Computed values

- aqueous cleavage of the B-O bond of B(OH)2-OSi(OH)3 (a cluster model of borosilicate glass) by HF with H3PO4, 3 more waters included explicitly, 1 mol dm⁻³ etchant with its components already associated, proceeds associatively: B3LYP-D4/C-PCM (remark: this method missed its lab check) free energy rise between the two structures that determine the ωB97M-V barrier (25 °C) 40.1 kJ/mol
- amorphous SiO2 with 4.1 OH per nm², band of the rock of CH3 bonded to N (the 3rd highest in wavenumber of 3 such; 4 modes per cell) at the reacting site before the step O-H* + O-Hf(C5H5)(NMe2)2* → (O)2Hf(C5H5)(NMe2)* + HNMe2 (earlier: HfCp(NMe2)3 binds at O-H and loses NMe2 as HNMe2), 1.5 nm² cell: r2SCAN+rVV10 (remark: such values missed their lab check in r2SCAN+rVV10; one small patch, and a learned potential made the glass) lowest harmonic frequency in the band 1066 cm^-1, harmonic wavenumber of the highest mode in the band 1102 cm^-1, ν̃_harm (E ⊥ surface) 1080 cm^-1, harmonic wavenumber for an electric field parallel to the surface 1070 cm^-1
- tausonite (TiSrO₃), substitutional Cr impurity at the Sr site: r²SCAN nearest-neighbor Cr-O distance (charge state 0) 2.08 Å, displacement of Cr from the lattice site in charge state 0 0.85 Å
- adsorbed H atom on F-precovered Mo(110), F precoverage 7.1 × 10¹⁴ cm⁻², 1.12 nm² surface supercell: optB88-vdW//rev-vdW-DF2 (remark: the same calculation in rev-vdW-DF2 missed its lab check on clean surfaces) formation energy relative to H₂(g) -0.40 eV, ΔΔE_ads vs. clean surface (positive = weaker binding) 0.28 eV
- LuTe3 in Cmcm, r2SCAN structure, axes a < c < b: HSE06 + Boltzmann transport with a constant mean free path (remark: not checked against measurements; without dispersion, so weakly bound layers or chains may lie too far apart) transverse orbital magnetoresistance ratio averaged over three axes for field times mean free path of 100 T nm 1.8 %, transverse orbital magnetoresistance ratio averaged over three axes for field times mean free path of 1000 T nm 84 %, three-axis-averaged longitudinal orbital magnetoresistance at Bλ = 100 T·nm 0.58 %, three-axis-averaged longitudinal orbital magnetoresistance at Bλ = 1000 T·nm 15 %
- freestanding (1̄11)-oriented monoclinic HfO₂ (P21/c) thin film with a thickness of 6 cation layers, bare, doped with 1 Y for Hf and 1 interstitial H per 44 Å² cell, dopants in the second cation layer: one-shot HSE06 on r2SCAN+rVV10 orbitals and geometries (remark: the same calculation in r2SCAN+rVV10 missed its lab check) segregation energy relative to the middle of the film (negative = favorable) 0.034 eV per Y
- scission of CH₃CH₂CH₂CH₃* into CH₃CH₂CH₂CH₂* and H* on γ-TiAl(110) terminated by Al: rev-vdW-DF2 (remark: this method missed its lab check) forward barrier Ea,fwd, referenced to the adsorbed reactant 1.53 eV, ETS relative to the gas-phase reactant 1.18 eV
- reaction CHFBr₂(g) + e⁻ → CFBr₂⁺(g) + H⁻(g) + e⁻: r2SCAN-D4//ωB97X-D3(BJ) (remark: not checked against measurements) 0 K thermochemical threshold energy 11.21 eV